DFT results

Pt5Sn intermetallic (No. 12), (100) facet, thickness t = 16.7 Å by DFT (PBEsol) → density of states within about 0.2 eV of the Fermi level 0.967 states/eV per atom
rubidium mercury tin iodide (Rb2Hg2SnI4) (No. 139), (101) facet, thickness t = 18.8 Å by DFT (r2SCAN) → electron affinity 4.06 eV
Y2Ni2Cu3 intermetallic (No. 12), (100) facet, thickness t = 13.2 Å by DFT (PBEsol) → density of states within about 0.2 eV of the Fermi level 0.548 states/eV per atom
Rh6LaGe3As (No. 187), point defect Bi_{Ge}, site fraction 1/9 by DFT (PBEsol) → density of states within about 0.4 eV of the Fermi level 0.415 states/eV per atom
α-VSr2O4 by hybrid DFT (HSE06) → net magnetic moment 0.14 μB per atom
K5AuO2Te (P4/mmm) by DFT (r2SCAN) → elastic constant C33 60.22 GPa, elastic constant C44 8.27 GPa, Poisson's ratio (Hill average) 0.292, longitudinal speed of sound in a polycrystal 3.474 km/s, transverse speed of sound in a polycrystal 1.883 km/s, elastic Debye temperature 202.0 K
γ-InSe, point defect Ir_{In} (site 2 of 2), site fraction 1/14 by DFT (r2SCAN) → net spin moment of the cell 2 μB, largest spin moment on one atom 1.079 μB
SnTiZrHfS8 (No. 10) by r²SCAN+D3(BJ) → density 4.393 g/cm³, mean distance to the nearest neighbour 2.501 Å, lattice constant a 6.246 Å, lattice constant b 3.591 Å, lattice constant c 11.68 Å, β of the conventional cell 90.58 °
InGeS3, point defect Te_{S} in a sheet, 4.17% Te substitution by DFT (LDA) (remark: doubtful) → ionization potential 6.34 eV
(110) Bi2SeO6 surface (No. 68), thickness t = 8.0 Å by r²SCAN+D3(BJ)-ATM → surface energy 0.41 J/m²
SrPdNiZn intermetallic (No. 160), neutral point defect Zn_{Pd}, relative to the pure elements, supercell of 32 atoms by optPBE-vdW (remark: doubtful: it includes the strain energy of another functional's geometry) → formation energy 0.52 eV
InSb3S2Te4 (No. 1), two-dimensional (2D) nanosheet, 1L by HSE06+D3(BJ) → theoretical band gap 1.05 eV
Hf5CN4 (C2/m), (100) surface, 9.2 Å film by hybrid DFT (HSE06) → theoretical band gap 0.00 eV
tantalum niobium nickel silicide (TaNbNi2Si2) (No. 31) by DFT (r2SCAN) → transverse speed of sound in a polycrystal 3.378 km/s, elastic Debye temperature 474.0 K
CoPt intermetallic, (10-10) slab, thickness ≈ 9 Å, Pd substituted for the outermost Pt by HSE03 → work function 4.93 eV
Pt5PdCu6 intermetallic (No. 10), (001) facet, thickness t = 19.5 Å by DFT (LDA) → density of states within about 0.2 eV of the Fermi level 0.975 states/eV per atom
titanium tin sulfide (TiSn4S10) (No. 164), point defect In_{Sn} (site 2 of 2), site fraction 1/16 by r²SCAN+rVV10 → largest spin moment on one atom 0.132 μB
Ti2TaB6 (P-31m), neutral B vacancy, 27-atom cell by TASK → density of states within about 0.4 eV of the Fermi level 0.141 states/eV per atom
Cd3PI3 (Pm), Si substituting for P, 1 in 4 by hybrid DFT (HSE06) → theoretical widest gap near the Fermi level 0.853 eV, theoretical gap between filled and empty levels 0.590 eV, net spin moment of the cell 1 μB, largest spin moment on one atom 0.254 μB
Cs2CaCd2S4 (C2/m), (010) surface, 6.3 Å film by DFT (PBEsol) (remark: doubtful: the cell's symmetry or starting geometry may have kept it from a lower structure) → electron affinity 2.67 eV
Zn2Mg2S3Te (No. 8) by PET-MAD-S 1.6 (machine-learned potential) → lowest optical phonon at the zone centre (negative if imaginary) 55.27 cm⁻¹
Ag8Sn intermetallic (No. 139) by r²SCAN+SOC → formation energy 0.02 eV per atom
(110) half-Heusler CuMgSb surface (No. 216), thickness t = 10.9 Å by DFT (r2SCAN) → density of states within about 0.2 eV of the Fermi level 0.149 states/eV per atom
Sc2ZrNi4Si4 (Immm), Pb substituting for Si (6-fold site), 1 in 16 by hybrid DFT (HSE06) → density of states within about 0.4 eV of the Fermi level 0.364 states/eV per atom
aluminum indium sulfide (AlInS2) (No. 31) by DFT (PBEsol) → bulk modulus 31 GPa
Ge3Te4 (R-3m), Co substituting for Ge (site 1 of 2), 1 in 12 by r²SCAN+rVV10 → density of states within about 0.4 eV of the Fermi level 0.425 states/eV per atom
TiBaPN (No. 129) by DFT (r2SCAN) → theoretical band gap 0.00 eV
V2La2SrBaO8 (No. 38) by DFT (PBEsol) (remark: doubtful: the cell and its end members may not have kept one structure) → energy of mixing from SrLaVO4 and BaLaVO4 in the Cmcm structure 3.593 meV/atom
Au4InSn2 intermetallic (No. 55) by AM05 (remark: doubtful) → density of states within about 0.4 eV of the Fermi level 0.311 states/eV per atom
La5YIn6 intermetallic (No. 71), (010) facet, thickness t = 7.7 Å by r²SCAN+D3(BJ)+SOC → density of states within about 0.2 eV of the Fermi level 0.786 states/eV per atom
tantalum vanadium nitride (TaV2N) (No. 12) by PBEsol+SOC → theoretical band gap 0.00 eV
(10-10) Ba4SiGe surface (No. 166), thickness t = 9.6 Å by DFT (r2SCAN) → work function 1.98 eV